Crystal  Space group  System  Method  Remark  Result
Co5InAl4  P4/mmm  -  PBEsol+DMFT  -  maximum long-time d-shell magnetic moment in the paramagnetic phase 0.188 Bohr magnetons; highest instantaneous on-site magnetic moment of the d electrons 1.349 Bohr magnetons; quasiparticle mass renormalization 1.462
YGaAl6N8  #111  Ba_Y, sublattice concentration 1/4  PBEsol  -  substitution energy E_sub 5.33 eV
Ru2Co2NiAl5(010) slab  #38  8.1-Å-thick slab  r²SCAN+rVV10  -  magnetic moment 0.14 Bohr magnetons per atom
Nb2VS6  #162  -  MACE-MPA-0 (machine-learned potential)  doubtful: it includes the strain energy of another functional's geometry  formation enthalpy -0.92 eV/atom